Simulation summary

Within DFT (LDA), Hf1 Pd1 in P4/nmm (+3% biaxial strain in the (110) plane, other dimensions held) is found to have a density of states within about 0.2 eV of the Fermi level of 0.964 states/eV per atom and a mean Fermi velocity of 2.261 10⁵ m/s.
yuanjiangite (AuSn) (-2% biaxial strain in the (0001) plane) was studied in DFT-PBEsol, where its density of states within about 0.2 eV of the Fermi level equals 0.333 states/eV per atom, its mean Fermi velocity equals 11.42 10⁵ m/s and its mean in-plane stress, positive in tension equals -3.331 GPa.
Cu1 Ni1 Y1 in Pmma was studied in rSCAN, where its density of states within about 0.2 eV of the Fermi level equals 0.609 states/eV per atom.
Cu3Au-type Ni3Sn (-1% biaxial strain in the (001) plane) was studied in DFT-r2SCAN (remark: doubtful: the average over energy may be far from the value at the Fermi level itself, and can even change the other way), where its density of states within about 0.2 eV of the Fermi level equals 0.663 states/eV per atom.
ScNi5 in P6/mmm (+6.75% shear strain between [1-100] and [11-20]) was studied in DFT (LDA), where its density of states within about 0.2 eV of the Fermi level equals 1.007 states/eV per atom, its spin polarisation near the Fermi level equals -23.79 % and its largest spin moment on one atom equals 0.339 μB.
Within DFT-PBEsol, rock salt lanthanum monosulfide (on the lattice of ThS) is found to have a density of states within about 0.2 eV of the Fermi level of 0.504 states/eV per atom, a shear modulus (Hill average) of 48.57 GPa, a Young's modulus (Hill average) of 129.2 GPa, an elastic constant C11 of 311.9 GPa, an elastic constant C12 of 33.75 GPa and an elastic constant C44 of 19.55 GPa.
nickeline (NiAs) in P63/mmc was studied in LDA (VWN), where its density of states within about 0.2 eV of the Fermi level equals 0.576 states/eV per atom and its mean Fermi velocity equals 5.411 10⁵ m/s.
ordered NaZnGe0.5Sn0.5 in P-6m2 (on the lattice of Sr2Zn2GeSn) was studied in PBEsol+SOC, where its density of states within about 0.2 eV of the Fermi level equals 0.535 states/eV per atom.